DFT results

Task: estimate the DD-RSH-CAM result for a silicon-on-oxygen substitution in orthorhombic ZnMgO₂ (space group Pmc2₁) (an ordered alloy, on the 2a site with 2 Mg + 2 Zn neighbours at a mean 1.98 Å) (remark: this charge state isn't settled).
Answer: shortest Si–O bond length, q = +6 1.63 angstrom, silicon displacement from the lattice site in the +6 charge state 1.82 angstrom, shortest Si–O bond length, q = +5 1.63 angstrom, silicon displacement from the lattice site in the +5 charge state 1.82 angstrom, shortest Si–O bond length, q = +4 1.66 angstrom and silicon displacement from the lattice site in the +4 charge state 1.94 angstrom

Q: What does r2SCAN give for interstitial Si in rhombohedral LaAlO3 (space group R-3c)?
A: The shortest Si–O bond length, q = +4 is 1.59 angstrom, the shortest Si–O bond length, q = +3 is 1.71 angstrom, the shortest Si–O bond length, q = +2 is 1.78 angstrom, the shortest Si–O bond length, q = +1 is 1.84 angstrom and the shortest Si–O bond length, q = 0 is 1.87 angstrom.